Computed values

According to r2SCAN meta-GGA, La3YbO4Se3 in Amm2 has an E_f of -3.01 eV/atom. According to r2SCAN+U, LiTiSi2O6 clinopyroxene in C2/c has an E_f of -3.06 eV/atom. At the r2SCAN+rVV10 level, Na3InU3Se8 in R-3m shows an E_f of -1.39 eV/atom. At the r2SCAN meta-GGA level, MgCu4P3 in P4/mmm shows an E_f of -0.20 eV/atom. At the r2SCAN meta-GGA level, Zr2CuAl4 in Cmcm shows an E_f of -0.50 eV/atom. At the r2SCAN meta-GGA level, NaCu2F8 in C2/m shows an E_f of -1.66 eV/atom. According to r2SCAN meta-GGA, KNaBeF4 in P21/m has an E_f of -3.27 eV/atom. At the r2SCAN meta-GGA level, YAgHg2F8 in I422 shows an E_f of -2.48 eV/atom. According to r2SCAN meta-GGA, Bi3MnS6 in P21/m has an E_f of -0.49 eV/atom. According to r2SCAN meta-GGA, Au4AlSn5 in C2/m has an E_f of -0.05 eV/atom. At the r2SCAN meta-GGA level, CuAu4 in I4/mmm shows an E_f of -0.03 eV/atom. According to r2SCAN meta-GGA, Y2Ru2Zn in Immm has an E_f of -0.36 eV/atom.